First-principles data

| Formula | System | Method | Remark | Result |
|---|---|---|---|---|
| amorphous In-Ga-Zn oxide (In:Ga:Zn = 3:1:2) | O atom (neighbours Ga at 1.86 Å (which has 4 O), Ga at 1.96 Å (4 O), In at 2.27 Å (5 O), In at 2.57 Å (6 O); 2.08 Å from the defect) at an O vacancy (charge 0; the missing O was bonded to 1 In, 2 Ga and 1 Zn; nearest metals In at 1.7 Å, Ga at 2.0 Å, Zn at 2.1 Å, Ga at 2.2 Å and In at 3.7 Å), 1 eV broadening, energy scale calibrated to ZnO's measured peak | r2SCAN with half a core hole | such values missed their lab check; a learned potential made the glass; it may ionize in a larger cell | rising-edge energy at 0.25 Mb in the O K-edge absorption spectrum 531.86 eV; O K-edge absorption centroid position in the 528–548 eV window 538.73 eV; energy position of peak 1 of 3 in the O K-edge X-ray absorption near-edge structure 533.7 eV; O K-edge XAS peak position (peak 2 of 3) 536.9 eV; O K-edge XANES peak position (peak 3 of 3) 540.7 eV |
| amorphous In-Ga-Zn oxide (In:Ga:Zn = 1:1:4) | O atom (neighbours Ga at 1.84 Å (which has 4 O), Zn at 1.91 Å (4 O), Zn at 1.94 Å (4 O)), defect-free, quenched sample 4, 1 eV broadening, energy scale calibrated to ZnO's measured peak | r2SCAN with half a core hole | such values missed their lab check; a learned potential made the glass | rising-edge energy at 0.25 Mb in the O K-edge absorption spectrum 532.06 eV; O K-edge absorption centroid position in the 528–548 eV window 538.94 eV; energy position of peak 1 of 2 in the O K-edge X-ray absorption near-edge structure 537.1 eV; O K-edge XAS peak position (peak 2 of 2) 543.5 eV |
| amorphous InGaZnO4 | O atom (neighbours Ga at 1.82 Å (which has 4 O), Zn at 2.04 Å (5 O), In at 2.10 Å (5 O)), defect-free, quenched sample 5, 1 eV broadening, energy scale calibrated to ZnO's measured peak | LAK with a full core hole on r2SCAN geometries | such values missed their lab check; a learned potential made the glass | rising-edge energy at 0.25 Mb in the O K-edge absorption spectrum 531.76 eV; O K-edge absorption centroid position in the 528–548 eV window 538.37 eV; energy position of peak 1 of 4 in the O K-edge X-ray absorption near-edge structure 533.4 eV; O K-edge XAS peak position (peak 2 of 4) 535.4 eV; O K-edge XANES peak position (peak 3 of 4) 538.4 eV; location of the 4th of 4 maxima in the O K-edge absorption cross-section 546.3 eV |
| amorphous oxide of In and Ga in the atomic ratio 1:1 | O atom (neighbours Ga at 1.86 Å (which has 4 O), In at 2.23 Å (6 O), In at 2.31 Å (5 O), In at 2.31 Å (6 O)), defect-free, quenched sample 3, 1 eV broadening, energy scale calibrated to ZnO's measured peak | r2SCAN with half a core hole | such values missed their lab check; a learned potential made the glass | rising-edge energy at 0.25 Mb in the O K-edge absorption spectrum 531.68 eV; O K-edge absorption centroid position in the 528–548 eV window 538.34 eV; energy position of peak 1 of 2 in the O K-edge X-ray absorption near-edge structure 533.7 eV; O K-edge XAS peak position (peak 2 of 2) 536.7 eV |
| a-InGaZnO (In:Ga:Zn = 1:3:6) | O atom (neighbours Zn at 1.93 Å (which has 4 O), Zn at 1.99 Å (4 O), Ga at 2.06 Å (5 O), In at 2.12 Å (6 O)), defect-free, quenched sample 4, 1 eV broadening, energy scale calibrated to ZnO's measured peak | LAK with a full core hole on r2SCAN geometries | such values missed their lab check; a learned potential made the glass | rising-edge energy at 0.25 Mb in the O K-edge absorption spectrum 532.38 eV; O K-edge absorption centroid position in the 528–548 eV window 538.80 eV; energy position of peak 1 of 3 in the O K-edge X-ray absorption near-edge structure 534.8 eV; O K-edge XAS peak position (peak 2 of 3) 538.1 eV; O K-edge XANES peak position (peak 3 of 3) 540.6 eV |
| a-InGaZnO (In:Ga:Zn = 1:1:2) | O atom (neighbours Ga at 1.89 Å (which has 4 O), Zn at 1.99 Å (4 O), In at 2.07 Å (5 O), Zn at 2.29 Å (5 O)), defect-free, quenched sample 1, 1 eV broadening, energy scale calibrated to ZnO's measured peak | r2SCAN with half a core hole | such values missed their lab check; a learned potential made the glass | rising-edge energy at 0.25 Mb in the O K-edge absorption spectrum 531.68 eV; O K-edge absorption centroid position in the 528–548 eV window 538.88 eV; energy position of peak 1 of 4 in the O K-edge X-ray absorption near-edge structure 533.4 eV; O K-edge XAS peak position (peak 2 of 4) 537.2 eV; O K-edge XANES peak position (peak 3 of 4) 538.6 eV; location of the 4th of 4 maxima in the O K-edge absorption cross-section 541.4 eV |
| a-InGaZnO (In:Ga:Zn = 3:1:1) | O atom (of a hydroxyl; neighbours Zn at 1.97 Å (which has 4 O), In at 2.20 Å (6 O); H at 0.988 Å; 0.99 Å from the defect) at interstitial H (charge +1; as a hydroxyl; nearest metals Zn at 2.4 Å, In at 2.6 Å, Ga at 2.7 Å, In at 3.1 Å and In at 3.1 Å), 1 eV broadening, energy scale calibrated to ZnO's measured peak | LAK with a full core hole on r2SCAN geometries | such values missed their lab check; a learned potential made the glass | rising-edge energy at 0.25 Mb in the O K-edge absorption spectrum 533.14 eV; O K-edge absorption centroid position in the 528–548 eV window 539.43 eV; energy position of peak 1 of 2 in the O K-edge X-ray absorption near-edge structure 534.7 eV; O K-edge XAS peak position (peak 2 of 2) 538.6 eV |
| a-InGaZnO (In:Ga:Zn = 10:1:1) | hydroxyl's O at interstitial H (charge +1) | r2SCAN with half a core hole | such values missed their lab check; a learned potential made the glass; some sites aren't minima in HSE06; some sites include a lasting rearrangement of the glass | O K-edge XAS onset energy averaged over the 7 sites coordinated by 3 In (at a cross section of 0.25 Mb, broadened by 1 eV, aligned to the experimental ZnO peak) 533.28 eV; site-averaged O K-edge XANES centroid (15 sites, range 528–548 eV, broadening 1 eV, aligned to the experimental ZnO peak) 539.85 eV; lowest of 15 site-resolved oxygen K-edge absorption centroids (taken from 528 to 548 eV, spectra broadened by 1 eV and calibrated to the experimental ZnO peak) 539.47 eV; O K-edge absorption centroid (528–548 eV, 1 eV broadening, calibrated to the measured ZnO peak, maximum over 15 sites) 540.35 eV; 1-standard-deviation spread in the center of gravity of the O K-edge absorption spectrum over 15 sites 0.27 eV; site-averaged O K-edge XANES centroid for O coordinated by 2 In (4 sites, range 528–548 eV, broadening 1 eV, aligned to the experimental ZnO peak) 539.93 eV |
| amorphous oxide of In and Zn in the atomic ratio 1:3 | O atom (neighbours Zn at 1.90 Å (which has 4 O), Zn at 2.04 Å (4 O), In at 2.14 Å (5 O), In at 2.19 Å (6 O)), defect-free, quenched sample 2, 1 eV broadening, energy scale calibrated to ZnO's measured peak | r2SCAN with half a core hole | such values missed their lab check; a learned potential made the glass | rising-edge energy at 0.25 Mb in the O K-edge absorption spectrum 531.69 eV; O K-edge absorption centroid position in the 528–548 eV window 538.77 eV; energy position of peak 1 of 3 in the O K-edge X-ray absorption near-edge structure 534.0 eV; O K-edge XAS peak position (peak 2 of 3) 538.5 eV; O K-edge XANES peak position (peak 3 of 3) 546.1 eV |
| a-InGaZnO (In:Ga:Zn = 2:1:1) | O atom (of those within 4 Å) whose 1s level changes most at an O vacancy (charge +2) | r2SCAN with a full core hole | such values missed their lab check; a learned potential made the glass; some sites aren't minima in HSE06; some sites include a lasting rearrangement of the glass | photon energy at which the O K-edge absorption cross-section rises to 0.25 Mb (mean of 16 sites, 1 eV broadening, calibrated on the experimental ZnO peak) 531.61 eV; photon energy at which the O K-edge absorption cross-section rises to 0.25 Mb (lowest of 16 sites, 1 eV broadening, calibrated on the experimental ZnO peak) 530.33 eV; 16-site maximum of the O K-shell photoabsorption threshold E_th (0.25 Mb crossing, 1 eV smearing, calibrated to the experimental ZnO peak position) 532.82 eV; 1σ dispersion in the onset position of the oxygen K absorption edge over 16 sites 0.54 eV; site-averaged O K-edge XANES centroid (16 sites, range 528–548 eV, broadening 1 eV, aligned to the experimental ZnO peak) 538.52 eV; lowest of 16 site-resolved oxygen K-edge absorption centroids (taken from 528 to 548 eV, spectra broadened by 1 eV and calibrated to the experimental ZnO peak) 537.96 eV |
| a-InGaZnO (In:Ga:Zn = 5:1:3) | O atom (neighbours Zn at 1.99 Å (which has 5 O), In at 2.16 Å (5 O), In at 2.18 Å (6 O), In at 2.28 Å (5 O)), defect-free, quenched sample 3, 1 eV broadening, energy scale calibrated to ZnO's measured peak | r2SCAN with a full core hole | such values missed their lab check; a learned potential made the glass | rising-edge energy at 0.25 Mb in the O K-edge absorption spectrum 531.46 eV; O K-edge absorption centroid position in the 528–548 eV window 538.40 eV; energy position of peak 1 of 3 in the O K-edge X-ray absorption near-edge structure 532.7 eV; O K-edge XAS peak position (peak 2 of 3) 535.0 eV; O K-edge XANES peak position (peak 3 of 3) 538.5 eV |
| a-InGaZnO (In:Ga:Zn = 5:1:6) | O atom (neighbours Zn at 1.93 Å (which has 4 O), Zn at 1.96 Å (4 O), In at 2.09 Å (6 O)), defect-free, quenched sample 3, 1 eV broadening, energy scale calibrated to ZnO's measured peak | r2SCAN with a full core hole | such values missed their lab check; a learned potential made the glass | rising-edge energy at 0.25 Mb in the O K-edge absorption spectrum 531.41 eV; O K-edge absorption centroid position in the 528–548 eV window 538.52 eV; energy position of peak 1 of 3 in the O K-edge X-ray absorption near-edge structure 533.5 eV; O K-edge XAS peak position (peak 2 of 3) 537.2 eV; O K-edge XANES peak position (peak 3 of 3) 540.8 eV |